We ran a mean-field microkinetic model on optB88-vdW//rev-vdW-DF2 (worse than guessing on published processes) on thermal ALD Ir on Ir(100) (precursor: IrCp(CO)2, reactant: H2O) (doses: 10 Pa for 2 s then 100 Pa for 10 s, with 5 s purges) (remark: this model missed its lab check; the precursor already loosens a ligand as it lands; the model has no sink for the precursor's carbon, so any that stays limits growth; self-limited growth, with solid C favoured; the cycles swing, perhaps falsely, and their mean is taken) and found that its net growth per cycle (GPC) of Ir at 300 °C is 0.39 atoms/nm².